Computed values

| Compound | Symmetry | System | Functional | Remark | Engineering shear strain γ_m corresponding to the stress maximum [%] |
|---|---|---|---|---|---|
| RuAl | Pm-3m | in shear on (110) along [1-10], other stresses relaxed | RPBE | not checked against measurements | 22.5 |
| nickel | #225 | pure shear stress on the (110) plane in the [1-10] direction | DFT (r2SCAN) | not checked against measurements | 19 |
| carbon | #227 | pure shear stress on the (111) plane in the [-1-12] direction | RPBE | not checked against measurements; the crystal gives way abruptly | 27.6 |
| gallium arsenide | #216 | pure shear stress on the (110) plane in the [1-10] direction | DFT-PBEsol | not checked against measurements; another distortion may set in much earlier | 28 |
| SiC | P63mc | 4H polytype, in shear on (10-10) along [-12-10], other stresses relaxed | DFT-PBEsol | not checked against measurements | 28 |